At the HSE level, a neutral native Se interstitial in rhombohedral Sr<sub>3</sub>SeF<sub>3</sub> (R-3) (28-atom host supercell) shows a max. displacement of host atoms of 0.048 Å.
At the r²SCAN level, neutral O at an interstitial site in triclinic In<sub>2</sub>Ga<sub>3</sub>Al<sub>3</sub>Sb<sub>8</sub> (P1) (32-atom host supercell) shows a max. displacement of host atoms of 0.399 Å.
At the r²SCAN level, neutral H at an interstitial site in monoclinic K<sub>2</sub>CdPbO<sub>4</sub> (P2/m) (32-atom host supercell) shows a max. displacement of host atoms of 0.447 Å.
At the r²SCAN level, neutral H at an interstitial site in cubic Ba<sub>2</sub>ScTiO<sub>6</sub> (Fm-3m) (30-atom host supercell) shows a max. displacement of host atoms of 0.233 Å.